r²SCAN with HSE06 band edges gives Zr replacing Sc in ScGeSbO₆ (space group P4₂nm, tetragonal) (remark: further charges may be stable) an unpaired-electron count n_unp at a net charge of +1 of 0.00 and an unpaired-electron count n_unp at a net charge of 0 of 1.
DFT-HSE06 predicts that Al on Ga's site next to a vacancy of Ga in beta-Ga2O3 (space group C2/m) (remark: Al_Ga–v_Ga can rearrange into a lower defect; v_Ga can rearrange into a lower defect) has a pair binding energy for n-type limit, EF = Ec (> 0 is attractive) of 0.07 eV and a pair binding energy for neutral pair from neutral constituents (> 0 is attractive) of -0.09 eV.
DFT-r2SCAN gives a neutral P vacancy defect in AlSiP₃ (space group Pnma, orthorhombic) (under phosphorus-rich conditions, 8d position at fractional coordinates 0.11, 0.06, 0.61) a formation enthalpy of 2.45 eV.
DFT-HSE06 gives a Mg interstitial in ZnMg₂Te₃ (space group Cc, monoclinic) (remark: further charges may be stable) a transition level ε(2+/+) measured from the VBM of 2.32 eV, a transition level ε(2+/+) measured down from the CBM of 0.61 eV, a transition level ε(+/0) measured from the VBM of 2.52 eV and a donor ionization energy (+/0) of 0.41 eV.
DFT-r2SCAN gives a cubic potassium hexafluorosilicate(111) slab (space group Fm-3m, cubic) (top layer K, then 3 F) a half the trace of the surface stress tensor (tensile positive) of 0.3 N/m.
DFT-HSE06 predicts that a Zn–Hf defect pair (Zn(Al)–Hf(Al)) in corundum (alumina) (remark: Hf_Al–Zn_Al(-2) is lower with its parts further apart; shallow levels aren't counted) has a most negative thermodynamically stable charge state of -2 e.
DFT-r2SCAN gives a configurationally random alloy of Cr₀.₇₅Ti₀.₂₅B₂ (space group P6/mmm, hexagonal) an average Cr–B bond length of 2.32 angstrom and an average Ti–B bond length of 2.33 angstrom.
DFT-r2SCAN predicts that an ErLiGe(0001) slab (space group P-62m, hexagonal) (top layer Er₃Ge, then Li₃Ge₂) has an E_vac − EF of 3.71 eV.
DFT-HSE06 gives S on P's site in BaAu2P4 (space group Fddd) a transition level ε(+/0) measured from the VBM of 0.67 eV and a donor ionization energy (+/0) of 0.01 eV.
r²SCAN+rVV10 predicts that Ba4AgAu (space group C2/c) has an interlayer spacing in the crystal of 9.30 angstrom and a distance of closest approach between atoms of different layers of 4.66 angstrom.
DFT-HSE06 predicts that a random alloy of Ba0.65Ca0.35MoO4 (space group I41/a) has a computed energy band gap of 5.30 eV.
r²SCAN with HSE06 band edges predicts that S replacing N in phenacite-type germanium nitride (6h site at (0.33, 0.3, 0.25), in equilibrium with the host's decomposition products) (remark: further charges may be stable) has a ΔHf (EF = E_VBM + Eg/2) of 2.10 eV.